Calculated properties

Ru(0001) with a terrace F coverage of 1.0 nm⁻², etch step *RuF3 + *F → RuF4(g) (the Ru is an adatom, and takes F from the terrace), cell area 1.01 nm²
functional: RPBE//r2SCAN+rVV10
remark: not checked against measurements; a higher saddle may lie on the way; the open-shell product is less sure
overall barrier (largest rise from any state to a later one, desorption included): 2.93 eV

O-O bond scission in adsorbed O2 to give 2 O* on Rh(111)
functional: harmonic transition-state theory on optB88-vdW//rev-vdW-DF2
remark: the same calculation in rev-vdW-DF2 missed its lab check on barriers
log10 of the forward rate constant in s⁻¹ (200 °C): 12.4
log10 of the forward rate constant in s⁻¹ (300 °C): 12.5
log10 of the forward rate constant in s⁻¹ (400 °C): 12.6
log10 of the backward rate constant in s⁻¹ (300 °C, per site at unit coverages): -10.9
log10 of the reaction probability per collision from the gas (300 °C): 0.0

CH* on Al/Co-terminated CoAl(110), A = 0.91 nm²
functional: rev-vdW-DF2
remark: the program warned about an electronic state
work function (6.6 per nm²): 4.09 eV
mean Bader charge per adsorbate (6.6 per nm²): -0.99 e
work function (8.8 per nm²): 3.77 eV
mean Bader charge per adsorbate (8.8 per nm²): -0.97 e
work function (11.0 per nm²): 4.05 eV

one Ar atom on unsupported pristine single-layer graphene
functional: rev-vdW-DF2 on r2SCAN+rVV10 geometries
remark: r2SCAN+rVV10 missed its lab check on the few such cases measured; bonds of the sheet break open; partly strain, at r2SCAN+rVV10's lattice constant
energy relative to the free gas (at the transition state for passing through): 17.93 eV
barrier to pass through the sheet from its physisorption well: 18.03 eV